Calculated properties

crystal	symmetry	case	theory	remark	work function [eV]
UCo	I213	(110) surface, 13.2 Å film	HISS	-	3.4
V₃Cr₄(112̄0) surface	R3m	10.1 Å thin film	r2SCAN+rVV10	-	4.9
Sr₃Rh₄Zn₂	-	film with its surfaces parallel to the (001) planes, film thickness ~8 Å, plane indexed on the ordered lattice, Ir replacing the outermost Rh atoms	DFT-PBEsol	-	3.0
MnFeCoPd	P4mm	(110) surface, 7.7 Å film	GAM	-	4.3
CoPtCu(1 1 0) surface	P4mm	7.6 Å thin film	DFT-HSE06	-	4.7
Pd₆CuGa₅(0 0 1) surface	P2/m	18.4 Å thin film	DFT-r2SCAN	-	4.7
V₃C(1 0 0) surface	Pmmn	4.1 Å thin film	HISS	-	4.4
VCrMnSi(1 1 0) surface	F4̄3m	8.0 Å thin film	DFT (LDA)	doubtful	4.7
CoPd	-	film with its surfaces parallel to the (0001) planes, approx. thickness: 8 Å, orientation: {111} (parent cubic basis)	DFT (LDA)	-	5.4
V5Cr4Ni	P4/mmm	(110) surface, 8.2 Å film	DFT-PBEsol	-	4.9
CaRhSiN(1 0 0) surface	P4/nmm	5.8 Å thin film	rVV10	-	4.0
SrAu₂Sn₂(1 0 0) surface	P4/nmm	4.6 Å thin film	DFT-PBEsol	-	3.5
Ti₂CrIr(1 1 0) surface	Fm3̄m	4.3 Å thin film	DFT-r2SCAN	-	4.4
Nb2Fe	I4/mcm	(100) surface, 9.0 Å film	DFT-PBEsol	-	3.4
BaSrPdGa	R3m	(11-20) surface, 8.9 Å film	N12-SX	-	2.6
Sb5Se5S2	C2/m	(100) surface, 13.1 Å film	DFT (LDA)	-	4.7